Calculated properties

- intermetallic CrRuIrGa [F-43m]: r2SCAN V/N 13.5 Å³/atom
- Cu3O8Pb2Sr2Y [Pmna]: r2SCAN+U electric field gradient (EFG) V_zz at strontium nuclei 0.79 ×10²¹ V/m², η of the EFG at Sr 0.05, absolute value of eQV_zz/h at the strontium nucleus 5.81 MHz, maximum strontium nuclear quadrupole resonance (NQR) frequency 0.967 MHz, electric field gradient (EFG) V_zz at lead nuclei -53.1 ×10²¹ V/m², η of the EFG at Pb 0.73